First-principles data

calcium interstitial in hydrogenated SiCN glass, 21 at.% hydrogen (averaged over the lowest-energy site in each cell) was studied in r²SCAN (remark: not checked against measurements; the glass is a bond-switching model; the guest binds to a flaw of the glass in some cells; a charge between them is left out, as it didn't stay on the guest), where its (+2/0) defect level above the top of the valence band equals 0.75 eV.
Within r²SCAN, Ti segregated at the Σ5 (310)[001] symmetric tilt grain boundary in bcc W (solute at the most compressed W site of the GB, 1 atom per 0.79 nm²) (remark: this method missed its lab check) is found to have a solute segregation energy, referenced to a substitutional site in bulk W (negative values favour segregation) of 0.15 eV.
Within PW6B95-D3(BJ)//ωB97X-D3(BJ), the homogeneous gas-phase protolytic reaction between RuF₅ and HCOOH producing Ru(HCOO)F₄ and HF (remark: the same calculation in ωB97M-V missed its lab check on transition metals' reaction enthalpies) is found to have a H(products) − H(reactants) at 298 K of -86.1 kJ mol⁻¹.
a free-standing brookite TiO₂ nanosheet with (001) faces and 6 cation layers (Miller indices refer to a 9.2 × 5.4 × 5.1 Å cell, 1 O per 50 Å² cell on each surface replaced by 2 Cl each) was studied in one-shot HSE06 on r2SCAN+rVV10 orbitals and geometries (remark: not checked against measurements; the k-mesh can miss a band edge), where its ionization energy averaged over both surfaces equals 9.21 eV.
the reaction PtCl2(CO)2* → PtCl2(CO)* + CO* on Si-terminated PtSi(011) (axes b < a < c) precovered with 17.7 Pt per nm² (A = 1.58 nm²) was studied in harmonic transition-state theory on RPBE//rev-vdW-DF2 (remark: the surface itself rearranges; an adsorbed state may be short-lived; may be too fast, as any rise to the separated fragments isn't counted), where its lg(k_fwd/s⁻¹) at 200 °C equals 12.6, its lg(k_fwd/s⁻¹) at 300 °C equals 12.6 and its lg(k_fwd/s⁻¹) at 400 °C equals 12.7.
Within ωB97X-D3(BJ), the SiH₃N(CH₃)₂ + Ga(CH₃)₃ → SiH₂(CH₃)(N(CH₃)₂) + GaH(CH₃)₂ ligand-transfer reaction in the gas phase is found to have an entropy change from separated reactants to the transition state on the singlet potential energy surface at 298 K and 1 bar of -198.0 J/(mol K) and a ZPE correction to the singlet barrier height measured from the isolated reactants of 13.4 kJ mol⁻¹.
Hf on Si's site next to interstitial O in β-Si3N4 (P63/m) (charge 0) was studied in r²SCAN (remark: such values missed their lab check), where its initial-state N 1s core-level binding energy shift relative to the pristine crystal for an atom 1.5 Å from the defect center equals 2.07 eV, its initial-state N 1s BE shift vs. the perfect crystal (avg. of 2 atoms, 2.2 Å from defect center) equals -0.91 eV, its initial-state Si 2p BE shift vs. the perfect crystal (avg. of 2 atoms, 2.8 Å from defect center) equals 0.19 eV, its initial-state N 1s core-level binding energy shift relative to the pristine crystal for an atom 2.8 Å from the defect center equals 0.34 eV, its initial-state N 1s core-level binding energy shift relative to the pristine crystal for an atom 2.9 Å from the defect center equals -0.64 eV and its initial-state Si 2p BE shift vs. the perfect crystal (avg. of 2 atoms, 3.0 Å from defect center) equals -0.15 eV.
A Ga atom (with a share of the trapped electrons; neighbours O at 1.86, 1.88 and 2.13 Å; nearest metal Ga at 2.58 Å; 1.56 Å from the defect) at an O vacancy holding one H (charge -1; as H on metal; the missing O was bonded to 1 In and 2 Ga; nearest metals Ga at 1.6 Å, Ga at 1.6 Å, In at 2.3 Å, In at 3.4 Å and Ga at 3.6 Å) in a-In-Ga-O (cation ratio In:Ga = 1:1) was studied in r²SCAN (remark: not checked against measurements; a learned potential made the glass; metals trap two of the electrons, and in HSE06 such forms are almost never as stable as charge +1; without the cell's charged background, about 0.2 eV higher per unit of positive charge; with the core hole its sign may differ), where its initial-state contribution to the Ga 1s binding energy shift from the average over Ga atoms in the defect-free film equals 0.18 eV and its initial-state Ga 1s core-level binding energy shift relative to the same atom in the defect-free structure equals -0.05 eV.
The Hf–vacancy complex (HfAl–VAl) in theta-aluminium oxide (at the energy minimum of the migration path) was studied in r²SCAN (remark: a rival form or path lies close; not checked against measurements), where its lowest diagonal component of the elastic dipole tensor in its principal axes, for charge state -2 and a Fermi level at the valence band edge (positive if it swells the crystal) equals 4.8 eV, its intermediate principal value of the force dipole tensor (elastic dipole, positive for dilation of the crystal) in the -2 charge state, E_F at the valence band top equals 12.1 eV and its P_1 in the -2 charge state for E_F = E_v (elastic dipole principal values ordered P_1 ≥ P_2 ≥ P_3, positive for dilatation of the crystal) equals 23.2 eV.
A Zn atom (bonded to 4 O and 1 H; to 4 O without the defect; 1.73 Å from the defect) at two interstitial H from a split H2 (charge 0; as one H on metal and a hydroxyl; the metals nearest to either H are Zn at 1.6 Å, Zn at 1.7 Å, Zn at 2.5 Å, Zn at 2.5 Å and In at 2.7 Å) in a-In-Zn-O (cation ratio In:Zn = 1:3) was studied in r²SCAN (remark: such values missed their lab check; a learned potential made the glass; includes a lasting rearrangement of the glass), where its QCC C_Q for Zn-67 equals -20.2 MHz and its quadrupolar asymmetry parameter η_Q equals 0.87.
The Mg–vacancy complex (MgSc–VO) in cubic scandium(III) oxide (net charge -1, on the scandium lattice site with 6 Sc–O bonds of 2.12 Å) was studied in r²SCAN (remark: such values missed their lab check, which had only other elements), where its initial-state Sc 2p BE shift vs. the perfect crystal (avg. of 2 atoms, 2.5 Å from defect center) equals -0.64 eV, its initial-state Sc 2p core-level binding energy shift relative to the pristine crystal for an atom 2.8 Å from the defect center equals -0.35 eV, its initial-state Sc 2p core-level binding energy shift relative to the pristine crystal for an atom 3.5 Å from the defect center equals -0.30 eV, its initial-state Sc 2p core-level binding energy shift relative to the pristine crystal for an atom 4.0 Å from the defect center equals -0.32 eV and its initial-state Sc 2p core-level binding energy shift relative to the pristine crystal for an atom 4.1 Å from the defect center equals -0.32 eV.
Within HSE06 on r2SCAN geometries, an O atom (bonded to 2 Ga and 2 Zn at 1.88 to 2.11 Å) in amorphous Ga-Zn oxide (Ga:Zn = 2:1) (defect-free, quenched sample 6) (remark: such values missed their lab check; a learned potential made the glass) is found to have a nuclear quadrupole coupling constant C_Q of ¹⁷O of 2.21 MHz.
An ordered monolayer of the thiol C6H5F9S (R-SH → RS* + ½ H2, R = 1H,1H,2H,2H-perfluorohexyl) on bare Ru(0001) (2.27 molecules per nm², 1 per cell) was studied in optB88-vdW on rev-vdW-DF2 geometries (remark: not checked against measurements), where its per-molecule reaction energy ΔE_r (from the uncoated surface and gaseous reactant, ΔE_r < 0 favorable) equals -2.68 eV.
Within r2SCAN ΔSCF on r2SCAN+rVV10 geometries, a Si atom (in C3H9Si; bonded to 3 C, and to O of the surface) of reacted SiHMe3 (split into C3H9Si (on O) and H (on La)) on hexagonal La₂O₃ with a bare (0001) surface (areal coverage of 0.83 per square nanometer) (remark: not checked against measurements; other products may be lower; a little less sure, as it converged slowly) is found to have a core-level Si 2p3/2 binding-energy shift (relative to Si bonded to H and 3 C in gaseous SiHMe3) of -0.54 eV and a final-state (screening) part of the Si 2p3/2 shift (relative to Si bonded to H and 3 C in gaseous SiHMe3) of -1.12 eV.
Within PBEsol + harmonic transition-state theory on rescaled r2SCAN geometries and vibrations, B hopping between interstitial positions in Ni₂Si (dinickel silicide) (Pnma, no. 62) (fastest direction: [010]) (remark: not checked against measurements; most of the impurity would be trapped at vacancies, so a measured diffusivity would be lower; reaching this path from the most stable site may cost more) is found to have a log₁₀[D(100 °C)/(m² s⁻¹)] of -14.2, a log₁₀[D(400 °C)/(m² s⁻¹)] of -10.9, a log₁₀[D(800 °C)/(m² s⁻¹)] of -9.3, an Arrhenius activation energy E_a of diffusion at 400 °C of 0.55 eV and a log10 D_0 (D_0 in m²/s, T = 400 °C) of -6.7.
Within LAK on r2SCAN geometries, BAs (F-43m) with Ge on 6.25% of the B sites (2.3×10²¹ cm⁻³) (periodic array of neutral dopants, at the undoped r2SCAN lattice, no spin-orbit coupling) (remark: the same calculation in HSE06 missed its lab check) is found to have a calculated host band gap change from the same number of free electrons alone (jellium countercharge, no dopant atoms) of -0.019 eV, a m*_e,opt of the undoped host at matched carrier density with jellium compensation of 0.419 m_e and an unscreened ħω_p (undoped host, same electron count, jellium background) of 2.74 eV.
Within r²SCAN, the Rh₂Si (100) surface (Pnma, no. 62) (Co2Si-type structure, axes b < a < c, 16.4 Å slab, relaxed in the 1×1 cell, cut between atomic planes 0.72 Å apart, with Rh outermost on both sides, on one of the slab's two faces, for the Si atom 0.51 Å below the outermost atom) is found to have an outward relaxation relative to the bulk-terminated position of -0.19 angstrom, an in-plane displacement from the bulk position of 0.21 angstrom, a q_Bader of 0.89 e and a closest Si-Rh contact of 2.319 angstrom.
the second transition state in the aqueous cleavage of the Si-F bond of Si(OH)3-F by OH⁻ (1 further explicit water, etchant at 1 mol/L, associative path; at this point: Si-F breaks) was studied in ωB97M-V/SMD//B3LYP-D4, where its bond order (Wiberg) of the Si–F linkage to the departing fragment equals 0.20, its partial charge on the central Si from IAO population analysis equals 1.92 e and its partial charge on the leaving fluorine from intrinsic atomic orbital analysis equals -0.72 e.
Within HSE06 on r2SCAN geometries, an In atom (bonded to 5 O; 3.47 Å from the defect) at an O vacancy holding two H (charge 0; as two H on metals; the missing O was bonded to 3 In; nearest metals In at 1.8 Å, In at 2.3 Å, In at 2.4 Å, In at 3.1 Å and In at 3.3 Å) in a-In-Zn-O (cation ratio In:Zn = 5:1) (remark: such values missed their lab check, which had only other elements; a learned potential made the glass) is found to have a ¹¹⁵In quadrupole coupling C_Q (eQV_zz/h) of -139 MHz.
An ordered monolayer of the silanetriol C8H20O3Si (O-H* + R-Si(OH)3 → O-Si(OH)2R* + H2O, R = octyl) on monoclinic HfO₂(001) hydroxylated to 7.6 bridging OH nm⁻² (Γ = 3.79 molecules nm⁻², 1/cell) was studied in BEEF-vdW on rev-vdW-DF2 geometries (remark: not checked against measurements; the silanes aren't cross-linked), where its per-molecule reaction energy ΔE_r (from the uncoated surface and gaseous reactant, ΔE_r < 0 favorable) equals -1.05 eV.
Within r²SCAN, Pd at the Ru(0001)/TiN(111) coincidence interface with Ti-terminated TiN (substitutional solute on the Ru sublattice at 1.2 Å from the interfacial plane, 1.01 nm² per solute, 16:13 supercell matching, rotation 13.9°, in-plane strain in TiN of 0.3% and 0.3%) (remark: not checked against measurements; an idealized interface, with no sites tried inside the TiN) is found to have a solute segregation energy, referenced to a substitutional site in bulk Ru (negative values favour segregation) of -0.55 eV.
The Ge–vacancy complex (GeAl–VAl) in wurtzite aluminium nitride (charge +1, spin 3/2, about Cs symmetry, nucleus: N with 3 Al at 1.88 to 1.89 Å, with the most spin, mean of 2 alike) was studied in DD-PBE0 on HSE06 geometries, where its isotropic hyperfine parameter A_iso of ¹⁴N equals 9.33 MHz, its nitrogen-14 anisotropic hyperfine parameter (A∥ − a)/2 equals 12.4 MHz, its C_Q(¹⁴N) equals 5.52 MHz and its local spin population from Voronoi analysis equals 0.826 electrons.
Within r2SCAN on r2SCAN+rVV10 geometries, the reaction Al-O + NH3 → Al-NH2 + H-O of one molecule with one Al-O bond in amorphous Al2SiO5 (at one 1.8 Å bond picked as typical, with the attacked Al bonded to 4 O, and the leaving O to 3 Al at angles of 123° and 127° to the bond) (remark: not checked against measurements; a learned potential made the glass; other bonds change too; the search is unsure in glasses with a metal) is found to have a ΔE(free molecule + empty glass → pre-reaction complex) of 2.29 eV.
Within LDA on r2SCAN+rVV10 geometries, a slab of hexagonal wurtzite AlN(0001) in contact on both sides with the (0001) surface of short-circuited ruthenium electrodes (8 cation planes thick, hcp Ru strained to fit the film, abrupt single-domain model, with 1/3 N added for each outermost cation at its top interface, polarized away from the top interface) (remark: not checked against measurements; sensitive to the k-mesh in the reference capacitor) is found to have an n-type Schottky barrier shift at the top interface with respect to the stoichiometric case of -0.48 eV.